DFT results

amorphous Si33.33O66.67 (at.%), substitutional carbon on the silicon site (CSi) | DFT-HSE06 (remark: this method failed its lab check; a learned potential made the glass; HSE06 spreads holes too much in silica) | standard deviation over sites of the transition level above valence band (+1/0) 0.16 eV | standard deviation over sites of the transition level above valence band (-1/-2) 0.67 eV | standard deviation over sites of the transition level above valence band (0/-2) 0.31 eV
amorphous (Al2O3)0.342(CaO)0.658 | r2SCAN+rVV10 (remark: a learned potential made the glass) | mean Born charge (Al) 2.49 e | mean Born charge (Ca) 2.31 e | mean Born charge (O) -1.91 e
amorphous (ZnO)0.561(Ga2O3)0.223(In2O3)0.18(Al2O3)0.036 | DFT-r2SCAN (remark: a learned potential made the glass) | static dielectric constant 12.972
amorphous (SiO2)0.693(Y2O3)0.196(Al2O3)0.111 | r2SCAN+rVV10 (remark: a learned potential made the glass) | harmonic heat capacity (100 K) 0.228 J/(g K) | harmonic heat capacity (150 K) 0.354 J/(g K) | harmonic heat capacity (200 K) 0.457 J/(g K) | harmonic heat capacity (250 K) 0.539 J/(g K) | harmonic heat capacity (300 K) 0.606 J/(g K) | harmonic heat capacity (400 K) 0.702 J/(g K)
amorphous (La2O3)0.301(HfO2)0.496(Al2O3)0.203 | DFT-r2SCAN (remark: a learned potential made the glass) | static dielectric constant 19.153
amorphous Si3N4, La on Si's site | DFT-HSE06 (remark: this method failed its lab check in oxides; a learned potential made the glass; the carrier often lies away from the defect) | standard deviation over sites of the transition level above valence band (0/-1) 0.15 eV
amorphous (ZnO)0.403(Ga2O3)0.195(In2O3)0.148(ZrO2)0.255 | DFT-r2SCAN (remark: a learned potential made the glass) | static dielectric constant 15.319
amorphous Ge18Te22Se49S11 (at.%) | r2SCAN with HSE06's shift (remark: a learned potential made the glass) | refractive index at 1550 nm 2.858